Task: estimate the DFT-r2SCAN result for B-Nb2O5 (space group C2/c).
Answer: avg. distance from Nb to its 6 NNs 2.012 Å

Q: What does DFT-HSE06 give for monoclinic NbGaSrO5 (space group C2/c, monoclinic)?
A: The avg. distance from Nb to its 6 NNs is 1.974 Å.

Task: estimate the rev-vdW-DF2 result for monoclinic ReNb3Se8 (space group Cm, monoclinic).
Answer: avg. distance from Nb to its 6 NNs 2.596 Å

Q: What does r²SCAN+D3(BJ) give for Nb2Mo2S7Se (space group Cm)?
A: The avg. distance from Nb to its 6 NNs is 2.462 Å.

Q: What does DFT-r2SCAN give for monoclinic NbP4 (space group C2/c, monoclinic)?
A: The avg. distance from Nb to its 6 NNs is 2.514 Å.

Q: What does r²SCAN+D3(BJ) give for orthorhombic NbTa3Se8 (space group Imm2, orthorhombic)?
A: The avg. distance from Nb to its 6 NNs is 2.600 Å.

Q: What does r²SCAN+D3(BJ) give for orthorhombic MoNbTaZrS8 (space group Pmm2, orthorhombic)?
A: The avg. distance from Nb to its 6 NNs is 2.474 Å.